Zr2AlSi2 (Immm)
functional: DFT (r2SCAN)
net magnetic moment μ: 0.0 μB/atom

Ta3Mo3N4 (P4mm)
functional: r2SCAN+rVV10
net magnetic moment μ: 0.0 μB/atom

Mg2InN (P-3m1)
functional: DFT (r2SCAN)
net magnetic moment μ: 0.0 μB/atom

Sb3O4F (P2/c)
functional: DFT (r2SCAN)
net magnetic moment μ: 0.0 μB/atom

Zr3TaC4 (R-3m)
functional: DFT (r2SCAN)
net magnetic moment μ: 0.0 μB/atom

Hf2ZrCo9 (R-3m)
functional: DFT (r2SCAN)
net magnetic moment μ: 0.9 μB/atom

GaSnSb (I4mm)
functional: r2SCAN+rVV10
net magnetic moment μ: 0.0 μB/atom

Rb2TiO3 (Cmce)
functional: DFT (r2SCAN)
net magnetic moment μ: 0.0 μB/atom

Mg2Ta2O7 (C2/m)
functional: DFT (r2SCAN)
net magnetic moment μ: 0.0 μB/atom

CdInAsS (R3m)
functional: HSE06+D3
net magnetic moment μ: 0.0 μB/atom

Be2Sn2AsP3 (C2)
functional: r2SCAN+rVV10
net magnetic moment μ: 0.0 μB/atom

hcp Cd
functional: DFT (r2SCAN)
net magnetic moment μ: 0.0 μB/atom

Ni5GaAl2 (Cmmm)
functional: DFT (r2SCAN)
net magnetic moment μ: 0.0 μB/atom

WMo2O6 (P2_1/c)
functional: r2SCANh
net magnetic moment μ: 0.0 μB/atom

Sc11Rh4In9 (Cmmm)
functional: r2SCAN+rVV10
remark: the magnetic order is undecided
net magnetic moment μ: 0.0 μB/atom

LuTiB4 (P6/mmm)
functional: DFT (r2SCAN)
net magnetic moment μ: 0.0 μB/atom

BaMg5Sn2 (Immm)
functional: DFT (r2SCAN)
net magnetic moment μ: 0.0 μB/atom

LiPdSn (P4/nmm)
functional: r2SCAN+rVV10
net magnetic moment μ: 0.0 μB/atom

KScP4O12 (C2/c)
functional: r2SCAN+rVV10
net magnetic moment μ: 0.0 μB/atom

PbB2Se4 (I422)
functional: hybrid DFT (HSE06)
net magnetic moment μ: 0.0 μB/atom

BaZnOS (Cmcm)
functional: hybrid DFT (HSE06)
net magnetic moment μ: 0.0 μB/atom

Pb2Pr4I3 (P-3m1)
functional: rev-vdW-DF2
remark: 4f moments left out
net magnetic moment μ: 0.0 μB/atom

Sr3As4 (Fdd2)
functional: hybrid DFT (HSE06)
net magnetic moment μ: 0.0 μB/atom

KYTe2 (R-3m)
functional: hybrid DFT (HSE06)
net magnetic moment μ: 0.0 μB/atom

Dy6IrO12 (R-3)
functional: DFT (r2SCAN)
remark: 4f moments left out; the magnetic order is undecided
net magnetic moment μ: 0.2 μB/atom

CaNiPd3O8 (R-3m)
functional: DFT (r2SCAN)
net magnetic moment μ: 0.0 μB/atom

YCo4Ge6 (I-42m)
functional: DFT (r2SCAN)
net magnetic moment μ: 0.0 μB/atom

CsAg(NO3)2 (C2/m)
functional: r2SCANh
net magnetic moment μ: 0.0 μB/atom

ordered chalcopyrite ZnSnP2
functional: HSE06+D3
net magnetic moment μ: 0.0 μB/atom

MgHg2ZnSe4 (I-4)
functional: r2SCAN+rVV10
net magnetic moment μ: 0.0 μB/atom

AgHg2GaS4 (I-42m)
functional: r2SCAN+rVV10
net magnetic moment μ: 0.0 μB/atom

Sr4GeN4 (C2/c)
functional: DFT (r2SCAN)
net magnetic moment μ: 0.0 μB/atom